DFT results

| Crystal | Case | Theory | Remark | ¹⁷O QCC (C_Q) [MHz] |
|---|---|---|---|---|
| amorphous InGaZnO<sub>4</sub> with a low mass density of 5.53 g cm⁻³ | O atom (bonded to 2 In and 1 Zn; 1.51 Å from the defect) at interstitial H (charge +1; as a hydroxyl; nearest metals Ga at 2.3 Å, Ga at 2.3 Å, Zn at 2.5 Å, In at 2.9 Å and In at 3.0 Å) | HSE06 on r2SCAN geometries | such values missed their lab check; a learned potential made the glass; includes a lasting rearrangement of the glass | 3.29 |